Computed values

| Formula | System | Method | Remark | Harmonic frequency ω [1/cm] | Harmonic frequency with H replaced by D [1/cm] |
|---|---|---|---|---|---|
| α-cristobalite SiO2(101) with 4.9 single silanols per nm² | band of the O-H stretch of hydrogen-bonded OH bonded to Si (the higher in wavenumber of 2 such; one mode per cell) at the reacting site after the step O-H* + Mo(NMe2)4 → O-Mo(NMe2)3* + HNMe2, 1.6 nm² cell | r2SCAN+rVV10 | such values missed their lab check in r2SCAN+rVV10; the product may have lower forms | 3544 | 2583 |